Calculated properties

TiSn₂TaS₈, free-standing 2D crystal
functional: TASK
electronic density of states near the Fermi level (within about 0.4 eV): 0.198 states/eV per atom

MoNi₈ (No. 139), (100) slab, 3.7 Å thick
functional: HSE
calculated E_g: 0.0 eV

CoSb2O3Br2 (P-1), sheet, 2 layers
functional: rVV10
remark: not the ground state
hole effective mass (harmonic mean over directions): 1.911 mₑ
largest local spin magnetic moment μ_spin: 2.423 μ_B

CdInSbS (No. 160), (112̄0) slab, 8.8 Å thick
functional: r²SCAN
ionization potential: 5.3 eV

W3Al8 (C2/m)
functional: GGA-PBEsol
enthalpy of formation: -0.2 eV atom⁻¹

dialuminum trisulfide (No. 12), neutral antisite Al on the S sublattice (site 3 of 3), 60-atom supercell
functional: AM05
net spin magnetisation per cell: 1.005 μ_B
largest local spin magnetic moment μ_spin: 0.086 μ_B

nickel monoboride (No. 141), (110) slab, 6.2 Å thick
functional: GGA-PBEsol
electronic density of states near the Fermi level (within about 0.2 eV): 0.455 states/eV per atom

Ca₂TeO₅ (No. 15), neutral vacant Te site, 32-atom supercell
functional: HSEsol
calculated largest gap near E_F: 2.704 eV
calculated highest occupied to lowest unoccupied eigenvalue gap: 2.704 eV
net spin magnetisation per cell: 2 μ_B
largest local spin magnetic moment μ_spin: 0.558 μ_B

La2AgAl7 (P-4m2), neutral La interstitial, 30-atom cell, from the pure elements
functional: r2SCAN+D3(BJ)-ATM+SOC
remark: doubtful: it includes the strain energy of another functional's geometry
defect formation energy: 3.7 eV

Ti₂Ni (No. 227)
functional: r2SCAN+rVV10
enthalpy of formation: -0.3 eV atom⁻¹
experimental value: formation enthalpy -20 kcal/mol, or -0.289 eV/atom (298 K)

Zr₃GeO₈ (No. 121), Mn-on-Ge substitution, 1 out of 4
functional: DD-r2SCANH
calculated largest gap near E_F: 3.645 eV
calculated highest occupied to lowest unoccupied eigenvalue gap: 3.645 eV
net spin magnetisation per cell: 3 μ_B
largest local spin magnetic moment μ_spin: 2.700 μ_B

CuAl₂AsSe₂ (No. 119), (100) slab, 9.9 Å thick
functional: SCAN
electron work function: 4.6 eV